{"compound": "second transition state in the aqueous cleavage of the Ge-N bond of Ge(OH)3-NHGeH3 (a cluster model of germanium oxynitride) by HF", "system": "3 further explicit waters, etchant at 1 mol/L, associative path; at this point: Ge-N breaks", "method": "B3LYP-D4/C-PCM", "d(Ge–N) for the bond to the leaving group [Å]": 2.962, "imaginary frequency magnitude [1/cm]": 131}
{"compound": "gaseous Ge(NH2)2⁺", "system": "doublet, cation of: diamidogermanium", "method": "ωB97X-D3(BJ)", "center-to-ligand Ge-N separation [Å]": 1.776, "bond angle ∠(N–Ge–N) [°]": 112}
{"compound": "first transition state in the aqueous cleavage of the Ge-N bond of Ge(OH)3-NHGeH3 (a cluster model of germanium oxynitride) by HF with H3O⁺", "system": "3 further explicit waters, etchant at 1 mol/L, its parts already together, associative path; at this point: Ge-F forms and H transfer", "method": "B3LYP-D4/C-PCM", "d(Ge–N) for the bond to the leaving group [Å]": 1.950, "imaginary frequency magnitude [1/cm]": 130, "interatomic distance r(Ge-F) for the developing bond [Å]": 2.423, "bond angle between the attacking and departing groups [°]": 172}
{"compound": "second transition state in the aqueous cleavage of the Ge-N bond of Ge(OH)3-NHGeH3 (a cluster model of germanium oxynitride) by HF with H3O⁺", "system": "3 further explicit waters, etchant at 1 mol/L, its parts already together, associative path; at this point: Ge-N breaks", "method": "B3LYP-D4/C-PCM", "d(Ge–N) for the bond to the leaving group [Å]": 2.934, "imaginary frequency magnitude [1/cm]": 137}
{"compound": "intermediate in the aqueous cleavage of the Ge-N bond of Ge(OH)3-NHGeH3 (a cluster model of germanium oxynitride) by HF", "system": "3 further explicit waters, etchant at 1 mol/L, associative path; at this point: adduct", "method": "B3LYP-D4/C-PCM", "d(Ge–N) for the bond to the leaving group [Å]": 2.002, "d(Ge–F) of the new bond [Å]": 1.868, "bond angle between the newly attached and departing groups [°]": 180}
{"compound": "third transition state in the aqueous cleavage of the Ge-N bond of Ge(OH)3-NH2 (a cluster model of the oxidised surface of a nitride of Ge) by F⁻", "system": "3 further explicit waters, etchant at 1 mol/L, associative path; at this point: H transfer", "method": "B3LYP-D4/C-PCM", "d(Ge–N) for the bond to the leaving group [Å]": 2.071, "imaginary frequency magnitude [1/cm]": 677}
{"compound": "gaseous Ge(NH2)3⁺", "system": "singlet, cation of: triamidogermanium", "method": "ωB97X-D3(BJ)", "center-to-ligand Ge-N separation [Å]": 1.742, "bond angle ∠(N–Ge–N) [°]": 120}
{"compound": "second transition state in the aqueous cleavage of the Ge-N bond of Ge(OH)3-NH2 (a cluster model of the oxidised surface of a nitride of Ge) by H2O2 (keeping its O-O bond)", "system": "3 further explicit waters, etchant at 1 mol/L, associative path; at this point: Ge-O forms", "method": "B3LYP-D4/C-PCM", "d(Ge–N) for the bond to the leaving group [Å]": 1.993, "imaginary frequency magnitude [1/cm]": 50, "interatomic distance r(Ge-O) for the developing bond [Å]": 3.019, "bond angle between the attacking and departing groups [°]": 172}
{"compound": "first transition state in the aqueous cleavage of the Ge-N bond of Ge(OH)3-NHGeH3 (a cluster model of germanium oxynitride) by F⁻", "system": "3 further explicit waters, etchant at 1 mol/L, associative path; at this point: Ge-F forms", "method": "B3LYP-D4/C-PCM", "d(Ge–N) for the bond to the leaving group [Å]": 1.832, "imaginary frequency magnitude [1/cm]": 66, "interatomic distance r(Ge-F) for the developing bond [Å]": 2.587, "bond angle between the attacking and departing groups [°]": 79}
{"compound": "third transition state in the aqueous cleavage of the Ge-N bond of Ge(OH)3-NH2 (a cluster model of the oxidised surface of a nitride of Ge) by OH⁻", "system": "3 further explicit waters, etchant at 1 mol/L, associative path; at this point: H transfer", "method": "B3LYP-D4/C-PCM", "d(Ge–N) for the bond to the leaving group [Å]": 2.117, "imaginary frequency magnitude [1/cm]": 880}